Calculated properties

HSE06 (relaxed in HSE06) gives interstitial O in amorphous InGaZnO4 (at a site where it rests at charge 0 as a peroxide ion, with O bonded to Ga at 1.94 Å, In at 2.21 Å, and O bonded to In at 2.10 Å, Zn at 2.17 Å) (remark: a learned potential made the glass; not checked against measurements, and a related check on crystals missed; the RPA puts such levels lower in energy; one site in one model) a trap depth Ec − Et (0/2-) of 1.29 eV.